Calculated properties

According to rev-vdW-DF2 with HSE06 band edges, a H substitutional on O (H_O) in rutile TiO2 (No. 136) (atoms exchanged with reservoirs of the pure elements) (remark: not checked against measurements) has a defect formation energy at mid-gap of 3.13 eV and a favoured charge state with the Fermi energy at the middle of the band gap of 1 e.

According to r2SCAN with HSE06 band edges, a Ta substitutional on Si (Ta_Si) in 4H-SiC (Wyckoff site 2a, coordination number 4 with C ligands, mean distance 1.88 Å, each chemical potential equal to the energy per atom of the pure element) (remark: not checked against measurements) has a defect formation energy at mid-gap of 2.28 eV and a favoured charge state with the Fermi energy at the middle of the band gap of 1 e.

At the HSE06 hybrid DFT level, Ca on Ga's site in β-Ga2O3 (C2/m) (on the 4i site with 6 O neighbours at a mean 2.00 Å, with the pure elements as reservoirs) (remark: a lower state may be missing; not checked against measurements) shows a defect formation energy at mid-gap of -0.18 eV, a favoured charge state with the Fermi energy at the middle of the band gap of -1 e, a defect formation energy ΔHD,q (q = +1, EF = EV) of 0.87 eV, a defect formation energy ΔHD,q (q = 0, EF = EV) of 1.21 eV and a defect formation energy ΔHD,q (q = -1, EF = EV) of 1.94 eV.

According to HSE06 hybrid DFT, a Cd substitutional on Al (Cd_Al) in ordered In0.125Al0.875N (No. 8) (alloy with ordered site occupancy, 2a crystallographic site with 4 adjacent nitrogen atoms, 1.91 Å away on average, μi set to the energy per atom of each pure element) (remark: not checked against measurements) has a defect formation energy at mid-gap of 4.70 eV, a favoured charge state with the Fermi energy at the middle of the band gap of -1 e, a defect formation energy ΔHD,q (q = 0, EF = EV) of 6.06 eV and a defect formation energy ΔHD,q (q = -1, EF = EV) of 6.97 eV.

At the rev-vdW-DF2 with HSE06 band edges level, a Na substitutional on Zr (Na_Zr) in orthorhombic PbZrO3 (atoms exchanged with reservoirs of the pure elements) (remark: not checked against measurements) shows a defect formation energy at mid-gap of 6.09 eV and a favoured charge state with the Fermi energy at the middle of the band gap of -3 e.

According to r2SCAN with HSE06 band edges, a Mn substitutional on Hf (Mn_Hf) in m-HfO2 (atoms exchanged with reservoirs of the pure elements) (remark: not checked against measurements) has a defect formation energy at mid-gap of 6.07 eV and a favoured charge state with the Fermi energy at the middle of the band gap of -1 e.

At the rev-vdW-DF2 with HSE06 band edges level, a La substitutional on B (La_B) in zinc-blende BP (No. 216) (atoms exchanged with reservoirs of the pure elements) (remark: not converged with the cell's size; not checked against measurements) shows a defect formation energy at mid-gap of 6.57 eV and a favoured charge state with the Fermi energy at the middle of the band gap of 0.00 e.

According to r2SCAN with HSE06 band edges, a K substitutional on Ga (K_Ga) in cubic GaAs (atoms exchanged with reservoirs of the pure elements) (remark: not converged with the cell's size; not checked against measurements) has a defect formation energy at mid-gap of 3.25 eV and a favoured charge state with the Fermi energy at the middle of the band gap of -1 e.

At the HSE06 hybrid DFT level, Ir on Zn's site in ZnInGaO4 (R3m) (with the pure elements as reservoirs) (remark: a hybrid suits this metal reservoir poorly; not checked against measurements) shows a defect formation energy at mid-gap of 3.06 eV, a favoured charge state with the Fermi energy at the middle of the band gap of 2 e, a defect formation energy ΔHD,q (q = +3, EF = EV) of -1.35 eV, a defect formation energy ΔHD,q (q = +2, EF = EV) of 0.02 eV and a defect formation energy ΔHD,q (q = +1, EF = EV) of 1.98 eV.

According to rev-vdW-DF2 with HSE06 band edges, H on O's site in MgO (Fm-3m) (with the pure elements as reservoirs) (remark: not checked against measurements) has a defect formation energy at mid-gap of 4.96 eV and a favoured charge state with the Fermi energy at the middle of the band gap of 1 e.

According to rev-vdW-DF2 with HSE06 band edges, a Pt interstitial (Pt_i) in α-GeTe (No. 160) (atoms exchanged with reservoirs of the pure elements) (remark: a lower state may be missing; not checked against measurements) has a defect formation energy at mid-gap of 0.74 eV and a favoured charge state with the Fermi energy at the middle of the band gap of 0.00 e.

According to rev-vdW-DF2 with HSE06 band edges, an Al substitutional on Zr (Al_Zr) in ordered PbZr0.5Ti0.5O3 (No. 160) (atoms exchanged with reservoirs of the pure elements) (remark: not checked against measurements) has a defect formation energy at mid-gap of 2.04 eV and a favoured charge state with the Fermi energy at the middle of the band gap of -1 e.

At the HSE06 hybrid DFT level, a Cr substitutional on Hf (Cr_Hf) in ordered Hf0.5Zr0.5O2 (No. 65) (atoms exchanged with reservoirs of the pure elements) (remark: a hybrid suits this metal reservoir poorly; not checked against measurements) shows a defect formation energy at mid-gap of 4.73 eV, a favoured charge state with the Fermi energy at the middle of the band gap of -1 e, a defect formation energy ΔHD,q (q = +2, EF = EV) of 4.99 eV, a defect formation energy ΔHD,q (q = +1, EF = EV) of 5.44 eV, a defect formation energy ΔHD,q (q = 0, EF = EV) of 6.16 eV and a defect formation energy ΔHD,q (q = -1, EF = EV) of 7.39 eV.

At the HSE06 hybrid DFT level, a N interstitial (N_i) in 2H-MoSe2 (atoms exchanged with reservoirs of the pure elements) (remark: a lower state may be missing; not checked against measurements) shows a defect formation energy at mid-gap of 3.03 eV, a favoured charge state with the Fermi energy at the middle of the band gap of -1 e, a defect formation energy ΔHD,q (q = 0, EF = EV) of 3.05 eV and a defect formation energy ΔHD,q (q = -1, EF = EV) of 3.74 eV.

According to rev-vdW-DF2 with HSE06 band edges, an In substitutional on Ce (In_Ce) in ceria (CeO2) (No. 225) (atoms exchanged with reservoirs of the pure elements) (remark: not checked against measurements) has a defect formation energy at mid-gap of 7.58 eV and a favoured charge state with the Fermi energy at the middle of the band gap of -1 e.

According to rev-vdW-DF2 with HSE06 band edges, a Sn substitutional on Li (Sn_Li) in ferroelectric LiTaO3 (atoms exchanged with reservoirs of the pure elements) (remark: not checked against measurements) has a defect formation energy at mid-gap of 1.38 eV and a favoured charge state with the Fermi energy at the middle of the band gap of 3 e.

At the r2SCAN+rVV10 with HSE06 band edges level, interstitial P in 2H-WS2 (P63/mmc) (with the pure elements as reservoirs) (remark: a lower state may be missing; not checked against measurements) shows a defect formation energy at mid-gap of 3.09 eV and a favoured charge state with the Fermi energy at the middle of the band gap of -1 e.

At the r2SCAN with HSE06 band edges level, a Cl substitutional on N (Cl_N) in sinoite (Si2ON2) (atoms exchanged with reservoirs of the pure elements) (remark: not converged with the cell's size; not checked against measurements) shows a defect formation energy at mid-gap of 5.49 eV and a favoured charge state with the Fermi energy at the middle of the band gap of 0.00 e.

At the HSE06 hybrid DFT level, a S substitutional on O (S_O) in polar orthorhombic ZrO2 (Wyckoff 4a site with 3 Zr + 1 O neighbours, mean distance 2.23 Å, chemical potentials set to the elemental phases) (remark: not checked against measurements) shows a defect formation energy at mid-gap of 4.80 eV, a favoured charge state with the Fermi energy at the middle of the band gap of 0.00 e, a defect formation energy ΔHD,q (q = +4, EF = EV) of -2.28 eV, a defect formation energy ΔHD,q (q = +2, EF = EV) of 0.77 eV and a defect formation energy ΔHD,q (q = 0, EF = EV) of 4.80 eV.

According to r2SCAN with HSE06 band edges, C on Si's site in FeSi-type RuSi (P213) (with the pure elements as reservoirs) (remark: an unsure finite-size correction; not checked against measurements) has a defect formation energy at mid-gap of 3.87 eV and a favoured charge state with the Fermi energy at the middle of the band gap of 0.00 e.

According to HSE06 hybrid DFT, Co on Al's site in wurtzite AlN (P63mc) (with the pure elements as reservoirs) (remark: a hybrid suits this metal reservoir poorly; not checked against measurements) has a defect formation energy at mid-gap of 3.29 eV, a favoured charge state with the Fermi energy at the middle of the band gap of -1 e, a defect formation energy ΔHD,q (q = +1, EF = EV) of 3.42 eV, a defect formation energy ΔHD,q (q = 0, EF = EV) of 3.99 eV, a defect formation energy ΔHD,q (q = -1, EF = EV) of 6.09 eV and a defect formation energy ΔHD,q (q = -2, EF = EV) of 11.60 eV.

According to HSE06 hybrid DFT, an Y substitutional on B (Y_B) in BN (No. 216) (atoms exchanged with reservoirs of the pure elements) (remark: not converged with the cell's size; a hybrid suits this metal reservoir poorly; not checked against measurements) has a defect formation energy at mid-gap of 9.71 eV, a favoured charge state with the Fermi energy at the middle of the band gap of 0.00 e and a defect formation energy ΔHD,q (q = 0, EF = EV) of 9.71 eV.

According to rev-vdW-DF2 with HSE06 band edges, Bi on Si's site in alpha-quartz SiO2 (P3221) (with the pure elements as reservoirs) (remark: not converged with the cell's size; not checked against measurements) has a defect formation energy at mid-gap of 6.93 eV and a favoured charge state with the Fermi energy at the middle of the band gap of -1 e.

According to rev-vdW-DF2 with HSE06 band edges, a Ti substitutional on Cd (Ti_Cd) in zinc-blende CdS (atoms exchanged with reservoirs of the pure elements) (remark: not checked against measurements) has a defect formation energy at mid-gap of -1.50 eV and a favoured charge state with the Fermi energy at the middle of the band gap of 2 e.

According to rev-vdW-DF2 with HSE06 band edges, a Mo interstitial (Mo_i) in ZnTe (No. 216) (atoms exchanged with reservoirs of the pure elements) (remark: a lower state may be missing; not checked against measurements) has a defect formation energy at mid-gap of 4.09 eV and a favoured charge state with the Fermi energy at the middle of the band gap of 1 e.

At the r2SCAN with HSE06 band edges level, an As substitutional on Si (As_Si) in α-Si3N4 (Wyckoff 6c, CN = 4 (N), d_avg = 1.74 Å, μi = μi(elemental phase)) (remark: not checked against measurements) shows a defect formation energy at mid-gap of 5.53 eV and a favoured charge state with the Fermi energy at the middle of the band gap of 1 e.

At the HSE06 hybrid DFT level, an Y substitutional on Ti (Y_Ti) in cubic SrTiO3 (No. 221) (atoms exchanged with reservoirs of the pure elements) (remark: a hybrid suits this metal reservoir poorly; not checked against measurements) shows a defect formation energy at mid-gap of 1.88 eV, a favoured charge state with the Fermi energy at the middle of the band gap of -1 e, a defect formation energy ΔHD,q (q = 0, EF = EV) of 3.25 eV and a defect formation energy ΔHD,q (q = -1, EF = EV) of 3.54 eV.

At the r2SCAN with HSE06 band edges level, a Li interstitial (Li_i) in α-Ge (atoms exchanged with reservoirs of the pure elements) (remark: an unsure finite-size correction; a lower state may be missing; not checked against measurements) shows a defect formation energy at mid-gap of 0.02 eV and a favoured charge state with the Fermi energy at the middle of the band gap of 1 e.

At the HSE06 hybrid DFT level, an Er substitutional on Mo (Er_Mo) in molybdenite (MoS2) (No. 194) (atoms exchanged with reservoirs of the pure elements) (remark: a hybrid suits this metal reservoir poorly; the guest's 4f shell is frozen; not checked against measurements) shows a defect formation energy at mid-gap of 0.46 eV, a favoured charge state with the Fermi energy at the middle of the band gap of -1 e, a defect formation energy ΔHD,q (q = -1, EF = EV) of 1.18 eV and a defect formation energy ΔHD,q (q = -2, EF = EV) of 2.05 eV.

At the r2SCAN+rVV10 with HSE06 band edges level, a Li interstitial (Li_i) in 2H-WSe2 (atoms exchanged with reservoirs of the pure elements) (remark: a lower state may be missing; not checked against measurements) shows a defect formation energy at mid-gap of -0.62 eV and a favoured charge state with the Fermi energy at the middle of the band gap of 1 e.

According to HSE06 hybrid DFT, a P interstitial (P_i) in zinc-blende Ge0.5Si0.5 (atoms exchanged with reservoirs of the pure elements) (remark: a lower state may be missing; not checked against measurements) has a defect formation energy at mid-gap of 3.54 eV, a favoured charge state with the Fermi energy at the middle of the band gap of 0.00 e, a defect formation energy ΔHD,q (q = +1, EF = EV) of 3.13 eV, a defect formation energy ΔHD,q (q = 0, EF = EV) of 3.54 eV and a defect formation energy ΔHD,q (q = -1, EF = EV) of 4.22 eV.

According to r2SCAN+rVV10 with HSE06 band edges, a Cu interstitial (Cu_i) in rhombohedral InSe (atoms exchanged with reservoirs of the pure elements) (remark: a lower state may be missing; not checked against measurements) has a defect formation energy at mid-gap of 0.99 eV and a favoured charge state with the Fermi energy at the middle of the band gap of 1 e.